First-principles data

| compound | case | functional | remark | d(Hf–N) between the attacked and leaving atoms [Å] | distance from the molecule-derived attacking H to the attacked Hf site [Å] | attacking hydrogen–transferred hydrogen separation [Å] | distance between the leaving N and the transferred H [Å] |
|---|---|---|---|---|---|---|---|
| amorphous Hf2Si2O5N2 | reaction Hf-N + H2 → Hf-H + H-N of one molecule with one Hf-N bond, at one 2.05 Å bond picked for a low transition state, with the attacked Hf bonded to 4 O and 1 N, and the leaving N to 1 Si and 2 Hf at angles of 99° and 122° to the bond, in the product | r2SCAN+rVV10 | a learned potential made the glass; other bonds change too; the attacked bond doesn't fully break | 2.20 | 1.92 | 2.24 | 1.03 |